First-principles data

The recoil ejection of F from the surface of H/Si(100)-(2×1) (1 H per dimer atom) + HF (1.7 nm⁻²) (F bonded to 1 surface Si atom and 0.13 Å lower than the highest atom, initial velocity along the outward normal, 1.18 nm² supercell, T = 0 K) was studied in RPBE on r²SCAN geometries (remark: the same calculation in r2SCAN missed its lab check on differences between elements' cohesive energies), where its frozen-atom removal energy (to take neutral F far away with every atom frozen) equals 5.98 eV.